Simulation summary

Task: estimate the PBEsol, with HSE06's band energies result for Cd2PbSiP4 (I-4).
Answer: hole momentum relaxation time 47 fs, magnitude of the Seebeck coefficient at a hole concentration of 10¹⁸ cm⁻³ in that model 480 μV/K, HSE06 valence-band density-of-states mass 0.86 m₀, weighted mobility of holes 87 cm2/V·s and μ$_{p}$ in the basal plane of a uniaxial (tetragonal, trigonal or hexagonal) crystal 100 cm2/V·s